Calculated properties

At the ωB97M-V/SMD//B3LYP-D4 level, the third transition state in the aqueous cleavage of the In-O bond of In(OH)2(H2O)-OZn(OH)(H2O)2 (a cluster model of an oxide of In, Ga, Zn or Sn, such as IGZO or ITO) by oxalic acid (3 further explicit waters, etchant at 1 mol/L, a path on which the metal first binds the new group; at this point: In-O breaks) shows an In–O(leaving group) Wiberg bond index of 0.07, a net atomic charge of the indium centre from intrinsic atomic orbitals of 1.57 e and a q_IAO(leaving O) of -1.07 e.

At the ωB97M-V/SMD//B3LYP-D4 level, the first transition state in the aqueous cleavage of the In-O bond of In(OH)2(H2O)-OGa(OH)2(H2O) (a cluster model of an oxide of In, Ga, Zn or Sn, such as IGZO or ITO) by HCl (3 further explicit waters, etchant at 1 mol/L, its parts already together, a path on which the metal first binds the new group; at this point: In-Cl forms) shows an In–O(leaving group) Wiberg bond index of 0.36, a net atomic charge of the indium centre from intrinsic atomic orbitals of 1.59 e, a q_IAO(leaving O) of -0.85 e and a WBI(In–Cl, forming) of 0.19.

At the ωB97M-V/SMD//B3LYP-D4 level, the second intermediate in the aqueous cleavage of the In-O bond of In(OH)2(H2O)-OGa(OH)2(H2O) (a cluster model of an oxide of In, Ga, Zn or Sn, such as IGZO or ITO) by H2O2 (keeping its O-O bond) (3 further explicit waters, etchant at 1 mol/L, a path on which the metal first binds the new group; at this point: with the bond whole and a new group other than water on the metal) shows an In–O(leaving group) Wiberg bond index of 0.33, a net atomic charge of the indium centre from intrinsic atomic orbitals of 1.58 e and a q_IAO(leaving O) of -0.86 e.

At the ωB97M-V/SMD//B3LYP-D4 level, the second transition state in the aqueous cleavage of the In-O bond of In(OH)2(H2O)-OGa(OH)2(H2O) (a cluster model of an oxide of In, Ga, Zn or Sn, such as IGZO or ITO) by H3PO4 (3 further explicit waters, etchant at 1 mol/L, a path on which the metal first binds the new group; at this point: 2 H transfers) shows an In–O(leaving group) Wiberg bond index of 0.37, a net atomic charge of the indium centre from intrinsic atomic orbitals of 1.60 e and a q_IAO(leaving O) of -0.87 e.

According to ωB97M-V/SMD//B3LYP-D4, TS2 for In–O cleavage in In(OH)₂(H₂O)-OIn(OH)₂(H₂O) (In₂O₃ cluster model) by F⁻ in water (3 further explicit waters, etchant at 1 mol/L, a path on which the metal first binds the new group; at this point: In-O breaks) has an In–O(leaving group) Wiberg bond index of 0.09, a net atomic charge of the indium centre from intrinsic atomic orbitals of 1.60 e and a q_IAO(leaving O) of -0.92 e.

According to ωB97M-V/SMD//B3LYP-D4, the transition state in the aqueous cleavage of the In-O bond of InF2(H2O)-OIn(OH)2(H2O) (a cluster model of In2O3) by acid hydrolysis with H3O⁺ (3 further explicit waters, etchant at 1 mol/L, hydrolysis; at this point: In-O breaks) has an In–O(leaving group) Wiberg bond index of 0.06, a net atomic charge of the indium centre from intrinsic atomic orbitals of 1.69 e and a q_IAO(leaving O) of -0.89 e.

According to ωB97M-V/SMD//B3LYP-D4, the second transition state in the aqueous cleavage of the In-O bond of In(OH)2(H2O)-OSn(OH)3 (a cluster model of an oxide of In, Ga, Zn or Sn, such as IGZO or ITO) by HF with H3O⁺ (3 further explicit waters, etchant at 1 mol/L, its parts already together, a path on which the metal first binds the new group; at this point: In-O breaks) has an In–O(leaving group) Wiberg bond index of 0.06, a net atomic charge of the indium centre from intrinsic atomic orbitals of 1.72 e and a q_IAO(leaving O) of -0.87 e.

According to ωB97M-V/SMD//B3LYP-D4, the intermediate (INT) along the aqueous-phase pathway for In–O bond breaking by F⁻ in the In(OH)F(H₂O)-OIn(OH)₂(H₂O) cluster model of In₂O₃ (3 further explicit waters, etchant at 1 mol/L, a path on which the metal first binds the new group; at this point: with the bond whole and a new group other than water on the metal) has an In–O(leaving group) Wiberg bond index of 0.35, a net atomic charge of the indium centre from intrinsic atomic orbitals of 1.60 e and a q_IAO(leaving O) of -0.91 e.

At the ωB97M-V/SMD//B3LYP-D4 level, the transition state in the aqueous cleavage of the In-O bond of In(OH)2(H2O)-OSn(OH)3 (a cluster model of an oxide of In, Ga, Zn or Sn, such as IGZO or ITO) by water (3 further explicit waters, in pure water, hydrolysis; at this point: In-O breaks) shows an In–O(leaving group) Wiberg bond index of 0.08, a net atomic charge of the indium centre from intrinsic atomic orbitals of 1.61 e and a q_IAO(leaving O) of -0.88 e.

According to ωB97M-V/SMD//B3LYP-D4, the second intermediate in the aqueous cleavage of the In-O bond of In(OH)2(H2O)-OGa(OH)2(H2O) (a cluster model of an oxide of In, Ga, Zn or Sn, such as IGZO or ITO) by H3PO4 (3 further explicit waters, etchant at 1 mol/L, a path on which the metal first binds the new group; at this point: with the bond whole and a new group other than water on the metal) has an In–O(leaving group) Wiberg bond index of 0.37, a net atomic charge of the indium centre from intrinsic atomic orbitals of 1.61 e and a q_IAO(leaving O) of -0.87 e.

At the ωB97M-V/SMD//B3LYP-D4 level, the second transition state in the aqueous cleavage of the In-O bond of In(OH)2(H2O)-OIn(OH)2(H2O) (a cluster model of In2O3) by acetic acid (3 further explicit waters, etchant at 1 mol/L, a path on which the metal first binds the new group; at this point: In-O forms and In-O breaks) shows an In–O(leaving group) Wiberg bond index of 0.10, a net atomic charge of the indium centre from intrinsic atomic orbitals of 1.56 e, a q_IAO(leaving O) of -0.92 e and a WBI(In–O, forming) of 0.27.

According to ωB97M-V/SMD//B3LYP-D4, the first intermediate in the aqueous cleavage of the In-O bond of InF2(H2O)-OIn(OH)2(H2O) (a cluster model of In2O3) by HF2⁻ (3 further explicit waters, etchant at 1 mol/L, a path on which the metal first binds the new group; at this point: with the bond whole and a new group other than water on the metal) has an In–O(leaving group) Wiberg bond index of 0.35, a net atomic charge of the indium centre from intrinsic atomic orbitals of 1.62 e and a q_IAO(leaving O) of -0.91 e.

According to ωB97M-V/SMD//B3LYP-D4, the first transition state in the aqueous cleavage of the In-O bond of In(OH)2(H2O)-OSn(OH)3 (a cluster model of an oxide of In, Ga, Zn or Sn, such as IGZO or ITO) by H2O2 (keeping its O-O bond) (3 further explicit waters, etchant at 1 mol/L, a path on which the metal first binds the new group; at this point: In-O forms) has an In–O(leaving group) Wiberg bond index of 0.38, a net atomic charge of the indium centre from intrinsic atomic orbitals of 1.59 e, a q_IAO(leaving O) of -0.87 e and a WBI(In–O, forming) of 0.09.

According to ωB97M-V/SMD//B3LYP-D4, the first transition state in the aqueous cleavage of the In-O bond of In(OH)2(H2O)-OSn(OH)3 (a cluster model of an oxide of In, Ga, Zn or Sn, such as IGZO or ITO) by oxalic acid (3 further explicit waters, etchant at 1 mol/L, a path on which the metal first binds the new group; at this point: In-O forms) has an In–O(leaving group) Wiberg bond index of 0.35, a net atomic charge of the indium centre from intrinsic atomic orbitals of 1.64 e, a q_IAO(leaving O) of -0.88 e and a WBI(In–O, forming) of 0.12.

At the ωB97M-V/SMD//B3LYP-D4 level, the second intermediate in the aqueous cleavage of the In-O bond of [In(OH)3-OSi(OH)3]⁻ (a cluster model of a silicate of In) by H3PO4 (3 further explicit waters, etchant at 1 mol/L, a path on which the metal first binds the new group; at this point: with the bond whole and a new group other than water on the metal) shows an In–O(leaving group) Wiberg bond index of 0.24, a net atomic charge of the indium centre from intrinsic atomic orbitals of 1.57 e and a q_IAO(leaving O) of -0.89 e.

At the ωB97M-V/SMD//B3LYP-D4 level, the second intermediate in the aqueous cleavage of the In-O bond of In(OH)2(H2O)-OZn(OH)(H2O)2 (a cluster model of an oxide of In, Ga, Zn or Sn, such as IGZO or ITO) by oxalic acid (3 further explicit waters, etchant at 1 mol/L, a path on which the metal first binds the new group; at this point: with the bond whole and a new group other than water on the metal) shows an In–O(leaving group) Wiberg bond index of 0.38, a net atomic charge of the indium centre from intrinsic atomic orbitals of 1.56 e and a q_IAO(leaving O) of -0.98 e.

According to ωB97M-V/SMD//B3LYP-D4, the third transition state in the aqueous cleavage of the In-O bond of In(OH)2(H2O)-OSn(OH)3 (a cluster model of an oxide of In, Ga, Zn or Sn, such as IGZO or ITO) by HF2⁻ (3 further explicit waters, etchant at 1 mol/L, a path on which the metal first binds the new group; at this point: In-O breaks) has an In–O(leaving group) Wiberg bond index of 0.06, a net atomic charge of the indium centre from intrinsic atomic orbitals of 1.63 e and a q_IAO(leaving O) of -0.89 e.

According to ωB97M-V/SMD//B3LYP-D4, In(OH)F(H₂O)–OIn(OH)₂(H₂O) in aqueous solution (before any attack on the bond shown by the dash, its lowest tautomer has a proton moved) has an In–O(leaving group) Wiberg bond index of 0.41, a net atomic charge of the indium centre from intrinsic atomic orbitals of 1.70 e, a q_IAO(leaving O) of -0.91 e, a highest occupied molecular orbital (HOMO) energy of -10.816 eV and a LUMO energy level (E_LUMO, potentially a diffuse state) of -0.201 eV.

According to ωB97M-V/SMD//B3LYP-D4, the second intermediate in the aqueous cleavage of the In-O bond of [In(OH)3-OSi(OH)3]⁻ (a cluster model of a silicate of In) by HF2⁻ (3 further explicit waters, etchant at 1 mol/L, a path on which the metal first binds the new group; at this point: with the bond whole and a new group other than water on the metal) (remark: continuum solvation is poor at so high a charge) has an In–O(leaving group) Wiberg bond index of 0.34, a net atomic charge of the indium centre from intrinsic atomic orbitals of 1.55 e and a q_IAO(leaving O) of -1.05 e.

At the ωB97M-V/SMD//B3LYP-D4 level, the third transition state in the aqueous cleavage of the In-O bond of [In(OH)3-OSi(OH)3]⁻ (a cluster model of a silicate of In) by HF (3 further explicit waters, etchant at 1 mol/L, a path on which the metal first binds the new group; at this point: In-O breaks) shows an In–O(leaving group) Wiberg bond index of 0.04, a net atomic charge of the indium centre from intrinsic atomic orbitals of 1.64 e and a q_IAO(leaving O) of -0.92 e.

According to ωB97M-V/SMD//B3LYP-D4, the transition state in the aqueous cleavage of the In-O bond of In(OH)2(H2O)-OSn(OH)3 (a cluster model of an oxide of In, Ga, Zn or Sn, such as IGZO or ITO) by OH⁻ (3 further explicit waters, etchant at 1 mol/L, hydrolysis; at this point: In-O breaks) has an In–O(leaving group) Wiberg bond index of 0.06, a net atomic charge of the indium centre from intrinsic atomic orbitals of 1.59 e and a q_IAO(leaving O) of -0.92 e.

According to ωB97M-V/SMD//B3LYP-D4, the second transition state in the aqueous cleavage of the In-O bond of In(OH)2(H2O)-OIn(OH)2(H2O) (a cluster model of In2O3) by H2SO4 (3 further explicit waters, etchant at 1 mol/L, its parts already together, a path on which the metal first binds the new group; at this point: 2 H transfers) has an In–O(leaving group) Wiberg bond index of 0.24, a net atomic charge of the indium centre from intrinsic atomic orbitals of 1.56 e and a q_IAO(leaving O) of -0.79 e.

At the ωB97M-V/SMD//B3LYP-D4 level, the third transition state in the aqueous cleavage of the In-O bond of In(OH)F(H2O)-OIn(OH)2(H2O) (a cluster model of In2O3) by H2O2 (keeping its O-O bond) (3 further explicit waters, etchant at 1 mol/L, a path on which the metal first binds the new group; at this point: In-O breaks and H transfer) shows an In–O(leaving group) Wiberg bond index of 0.08, a net atomic charge of the indium centre from intrinsic atomic orbitals of 1.61 e and a q_IAO(leaving O) of -0.92 e.

According to ωB97M-V/SMD//B3LYP-D4, the third transition state in the aqueous cleavage of the In-O bond of [In(OH)3-OSi(OH)3]⁻ (a cluster model of a silicate of In) by F⁻ (3 further explicit waters, etchant at 1 mol/L, a path on which the metal first binds the new group; at this point: In-O breaks) (remark: continuum solvation is poor at so high a charge) has an In–O(leaving group) Wiberg bond index of 0.07, a net atomic charge of the indium centre from intrinsic atomic orbitals of 1.53 e and a q_IAO(leaving O) of -0.93 e.

According to ωB97M-V/SMD//B3LYP-D4, the first intermediate in the aqueous cleavage of the In-O bond of [In(OH)3-OSi(OH)3]⁻ (a cluster model of a silicate of In) by HCl (3 further explicit waters, etchant at 1 mol/L, its parts already together, a path on which the metal first binds the new group; at this point: with the bond whole and a new group other than water on the metal) has an In–O(leaving group) Wiberg bond index of 0.47, a net atomic charge of the indium centre from intrinsic atomic orbitals of 1.44 e, a q_IAO(leaving O) of -1.08 e and a Wiberg index of the In–Cl bond just formed of 0.60.

According to ωB97M-V/SMD//B3LYP-D4, the transition state in the aqueous cleavage of the In-O bond of In(OH)2(H2O)-OSi(OH)3 (a cluster model of a silicate of In) by OH⁻ (3 further explicit waters, etchant at 1 mol/L, hydrolysis; at this point: In-O breaks) has an In–O(leaving group) Wiberg bond index of 0.08, a net atomic charge of the indium centre from intrinsic atomic orbitals of 1.58 e and a q_IAO(leaving O) of -0.91 e.